Calculated properties

When a Rb atom occupying a Ba lattice site in cubic FeLaBa2O6 (space group Fm-3m, cubic) (1 out of 8) is calculated with DFT (r2SCAN) (remark: not the ground state), the lattice parameter a is 8.396 Å, the avg. dopant–NN distance (12 neighbors) is 3.053 Å and the relative variation of the volume per atom is 0.186 %.